{"formula": "near-interface oxygen vacancy in a-La2O3/a-SiO2", "case": "4.9 Å into the amorphous La2O3 from interface 1, at a site bonded to 4 La", "xc": "HSE", "remark": "one site in one model; includes a wider rearrangement of the stack; the carrier is trapped on other atoms nearby; not converged with the cell's size; this method missed its lab check", "effective correlation energy U (charge 0) [eV]": 0.38, "effective correlation energy U (charge -1) [eV]": 0.19}
{"formula": "interstitial O near the a-Al2O3/a-In3GaZn2O8 interface", "case": "2.4 Å into the amorphous In3GaZn2O8 from interface 1, bonded to 2 Ga + 1 O at charge +2, bonded to 2 Ga + 1 Zn at charge -2", "xc": "r²SCAN", "remark": "one site in one model; the defect moves or rebonds away from this site; its depth differs with its charge; the same calculation in HSE06 missed its lab check", "effective correlation energy U (charge 0) [eV]": 0.69}
{"formula": "interstitial H near the SiO2/Si(001) interface with 1.5% in-plane biaxial compression", "case": "1.4 Å into the amorphous SiO2 from interface 1, bonded to 1 Si at charge +1, bonded to 1 O at charge -1", "xc": "TASK", "remark": "one site in one model; its rebonding leaves an atom further out short of a bond; the H stays a proton, with its electrons on the stack's own atoms; the same calculation in HSE06 missed its lab check", "effective correlation energy U (charge 0) [eV]": -0.55}
{"formula": "near-interface oxygen vacancy in a-Y2O3/a-SiO2", "case": "2.7 Å into the amorphous Y2O3 from interface 1, at a site bonded to 4 Y", "xc": "HISS", "remark": "one site in one model; not converged with the cell's size; the same calculation in HSE06 missed its lab check", "effective correlation energy U (charge -1) [eV]": 0.68}
{"formula": "N occupying the oxygen site in underdense a-InGaZnO4 (ρ = 4.75 g cm⁻³)", "case": "at an O site originally bonded to Ga at 1.84 Å, In at 2.04 Å, In at 2.11 Å", "xc": "DD-PBE0", "remark": "a learned potential made the glass; not checked against measurements, and a related check on crystals missed; a single hole may be bound too weakly; one site in one model", "effective correlation energy U [eV]": -0.30}
{"formula": "V_P near the interface of Al2O3 with the In-terminated (001) face of InP", "case": "1.9 Å into the InP from interface 2, the lower cation-terminated (001) face of InP against Al2O3, at a site bonded to 4 In", "xc": "HISS", "remark": "one site in one model; includes a wider rearrangement of the stack; the same calculation in HSE06 missed its lab check", "effective correlation energy U (charge -1) [eV]": 0.07}
{"formula": "N_O defect near the interface between amorphous Al2O3 and the amorphous InGaZnO4 beneath it", "case": "2.6 Å into the amorphous Al2O3 from interface 2, at a site bonded to 2 Al", "xc": "HSE", "remark": "one site in one model; not converged with the cell's size; its depth differs with its charge; this method missed its lab check", "effective correlation energy U (charge +2) [eV]": 0.81, "effective correlation energy U (charge +1) [eV]": 0.63}
{"formula": "Cu_Ga defect near the interface between amorphous Al2O3 and the amorphous InGa3Zn2O8 beneath it", "case": "0.4 Å into the amorphous InGa3Zn2O8 from interface 1, at a site bonded to 4 O", "xc": "TASK", "remark": "one site in one model; includes a wider rearrangement of the stack; involves a charge at which the stack's own anions bond to each other; not converged with the cell's size; an unsure charge correction; a broken-symmetry spin state; its depth differs with its charge", "effective correlation energy U (charge +3) [eV]": -0.53}
{"formula": "a-In-Ga-Zn-O (In:Ga:Zn = 1:4:1) containing an O_i defect", "case": "at a site where it rests at charge 0 as a peroxide ion, with O bonded to Ga at 1.94 Å, In at 2.22 Å, and O bonded to Ga at 1.93 Å, Ga at 2.27 Å", "xc": "DD-PBE0", "remark": "a learned potential made the glass; not checked against measurements, and a related check on crystals missed; a single hole may be bound too weakly; one site in one model; a lower form of another sort isn't counted", "effective correlation energy U [eV]": -0.52}
{"formula": "a Ga vacancy near the interface of Al2O3 on Ga-terminated GaAs(001)", "case": "3.2 Å into the GaAs from interface 1, the upper cation-terminated (001) face of GaAs against Al2O3, at a site bonded to 4 As", "xc": "HISS", "remark": "one site in one model; includes a wider rearrangement of the stack; not converged with the cell's size; the same calculation in HSE06 missed its lab check", "effective correlation energy U (charge -1) [eV]": 0.12, "effective correlation energy U (charge -2) [eV]": -0.30}
{"formula": "V_N near the SiO2/GaN interface on the polar faces of GaN", "case": "1.3 Å into the GaN from interface 1, the Ga face, (0001), of GaN against SiO2, at a site bonded to 4 Ga", "xc": "HSE", "remark": "one site in one model; the defect moves or rebonds away from this site; includes a wider rearrangement of the stack; a lower state of another sort isn't counted; not converged with the cell's size; this method missed its lab check", "effective correlation energy U (charge +2) [eV]": -0.51}
{"formula": "SiO2/4H-SiC(11-20) interface with one nearby C atom replaced by Si", "case": "0.5 Å into the 4H-SiC from interface 1, at a site bonded to 4 Si", "xc": "HISS", "remark": "one site in one model; includes a wider rearrangement of the stack; involves a charge that breaks a bond of the interface's own; the same calculation in HSE06 missed its lab check", "effective correlation energy U (charge +1) [eV]": -0.59, "effective correlation energy U (charge 0) [eV]": 3.03, "effective correlation energy U (charge -1) [eV]": -0.51}
{"formula": "Ga vacancy near the pseudomorphic Al0.5Ga0.5N/GaN(0001) interface", "case": "6.2 Å into the GaN from interface 1, the Ga face, (0001), of GaN against Al0.5Ga0.5N, at a site bonded to 4 N", "xc": "TASK", "remark": "one site in one model; the same calculation in HSE06 missed its lab check", "effective correlation energy U (charge -1) [eV]": 0.45, "effective correlation energy U (charge -2) [eV]": 0.43}
{"formula": "oxygen vacancy near the HfO2/GaAs(110) interface", "case": "2.0 Å into the amorphous HfO2 from interface 1, the upper (110) face of GaAs against HfO2, at a site bonded to 3 Hf", "xc": "r²SCAN", "remark": "one site in one model; the same calculation in HSE06 missed its lab check", "effective correlation energy U (charge 0) [eV]": 0.88, "effective correlation energy U (charge -1) [eV]": -0.59}
{"formula": "P vacancy near the pseudomorphic In0.5Ga0.5P/GaAs(001) interface", "case": "0.7 Å into the In0.5Ga0.5P from interface 1, at a site bonded to 3 Ga + 1 In", "xc": "HISS", "remark": "one site in one model; not converged with the cell's size; the same calculation in HSE06 missed its lab check", "effective correlation energy U (charge 0) [eV]": 0.04, "effective correlation energy U (charge -1) [eV]": 0.59}
{"formula": "Zn_Hf defect near the interface between amorphous HfO2 and the amorphous In3GaZn2O8 beneath it", "case": "1.7 Å into the amorphous HfO2 from interface 2, at a site bonded to 6 O", "xc": "TASK", "remark": "one site in one model; involves a charge at which the stack's own anions bond to each other; not converged with the cell's size; the same calculation in HSE06 missed its lab check", "effective correlation energy U (charge +1) [eV]": -0.46, "effective correlation energy U (charge -1) [eV]": -0.19}
{"formula": "H interstitial near the GeO2–Ge(001) interface", "case": "0.1 Å into the Ge from interface 2, bonded to 1 O at charge +1, bonded to 1 O at charge -1", "xc": "r²SCAN", "remark": "one site in one model; the H stays a proton, with its electrons on the stack's own atoms; the same calculation in HSE06 missed its lab check", "effective correlation energy U (charge 0) [eV]": -0.69}
{"formula": "O interstitial near the HfO2–Ge(001) interface", "case": "5.9 Å into the amorphous HfO2 from interface 1, the upper (001) face of Ge against HfO2, bonded to 3 Hf + 1 O at charge 0, bonded to 3 Hf at charge -2", "xc": "HSE", "remark": "one site in one model; includes a wider rearrangement of the stack; the defect moves or rebonds away from this site; its depth differs with its charge; this method missed its lab check", "effective correlation energy U (charge -1) [eV]": -1.64}
{"formula": "gallium on the arsenic site near the Al2O3/In0.5Ga0.5As(110) interface", "case": "0.7 Å into the In0.5Ga0.5As from interface 1, the upper (110) face of In0.5Ga0.5As against Al2O3, at a site bonded to 1 Al + 2 Ga + 1 In", "xc": "HISS", "remark": "one site in one model; includes a wider rearrangement of the stack; the same calculation in HSE06 missed its lab check", "effective correlation energy U (charge +1) [eV]": 0.05}
{"formula": "Si-site vacancy close to the interface of a HfO2/SiO2 bilayer on Si(001)", "case": "3.0 Å into the Si from interface 1, the upper (001) face of Si against SiO2, at a site bonded to 4 Si", "xc": "HISS", "remark": "one site in one model; a nearby site is lower; a lower state of another sort isn't counted; not converged with the cell's size; the same calculation in HSE06 missed its lab check", "effective correlation energy U (charge 0) [eV]": 0.32, "effective correlation energy U (charge -1) [eV]": 0.69}
{"formula": "Hf on Si's site near the interface of monoclinic HfO2(001) on amorphous SiO2", "case": "1.6 Å into the amorphous SiO2 from interface 2, at a site bonded to 4 O", "xc": "HISS", "remark": "one site in one model; includes a wider rearrangement of the stack; its depth differs with its charge; the same calculation in HSE06 missed its lab check", "effective correlation energy U (charge 0) [eV]": 6.19}
{"formula": "an O vacancy near the interface of amorphous HfO2 on amorphous In2O3", "case": "5.4 Å into the amorphous HfO2 from interface 1, at a site bonded to 2 Hf", "xc": "r²SCAN", "remark": "one site in one model; a nearby site is lower; a lower state of another sort isn't counted; not converged with the cell's size; a lower structure may be missing; the same calculation in HSE06 missed its lab check", "effective correlation energy U (charge +1) [eV]": -0.68}
{"formula": "V_In near the In0.5Ga0.5As/InP(001) interface, with the In0.5Ga0.5As pseudomorphic", "case": "8.1 Å into the In0.5Ga0.5As from interface 1, at a site bonded to 4 As", "xc": "HSE", "remark": "one site in one model; the defect moves or rebonds away from this site; this method missed its lab check", "effective correlation energy U (charge -1) [eV]": 0.06}
{"formula": "N_O defect near the interface between amorphous Al2O3 and the amorphous InGaZn4O7 beneath it", "case": "0.0 Å into the amorphous Al2O3 from interface 1, at a site bonded to 2 Al + 2 Zn", "xc": "r²SCAN", "remark": "one site in one model; includes a wider rearrangement of the stack; not converged with the cell's size; the same calculation in HSE06 missed its lab check", "effective correlation energy U (charge +1) [eV]": 0.06}